Simulation summary

PBEsol ΔSCF on r2SCAN+rVV10 geometries run on dried amorphous SiO2, with strained, exposed Si and 1.4 free OH per nm², N atom (bonded to C and N) of intact adsorbed 1,2,4-triazole, coverage 0.69 per nm² (remark: its lab check passed, but had no case like this; one small patch, and a learned potential made the glass; the surface is metastable, as it has a lower form; less sure, as electrons probably drifted into a level that the hole pulls down) finished: BE(N 1s) relative to E_vac of the surface prior to adsorption (single-line experimental calibration) = 407.29 eV